{"formula": "tetragonal Os2K4OCl10", "sg": "I4/mmm", "xc": "r2SCAN shifted to the HSE06 gap + spin-orbit coupling", "direct contribution to the absorption coefficient at 589 nm [per μm]": 24}
{"formula": "tetragonal intermetallic Ti2WFe", "sg": "P4/mmm", "xc": "r2SCAN", "mean spins by Hirshfeld partitioning (Fe) [μB]": 1.84}